{"formula": "B2 CoFe", "sg": "Pm-3m", "case": "(110) surface, 12.1 Å thin film", "xc": "WC", "remark": "doubtful: it includes the strain energy of another functional's geometry", "surface energy [J/m2]": 2.82}
{"formula": "scheelite-type hafnium germanate", "case": "(001) surface, 5.3 Å thin film", "xc": "GGA-PBE", "mean distance to the nearest neighbour [Å]": 1.857, "distance between the film's outermost nuclei [Å]": 4.417, "shortest distance between two atoms [Å]": 1.810}
{"formula": "Ga₂AlN₃", "sg": "Imm2", "case": "Ti atom occupying a Ga lattice site, substituted fraction x = 1/10", "xc": "r2SCAN+D3(BJ)", "net spin moment of the cell [μB]": 0.926, "largest spin moment on one atom [μB]": 0.602}
{"formula": "NiAs-type nickel bismuthide", "sg": "P6₃/mmc", "case": "neutral Bi-on-Ni antisite, 32 atoms per supercell", "xc": "r²SCAN", "density of states within about 0.4 eV of the Fermi level [states/eV per atom]": 0.564}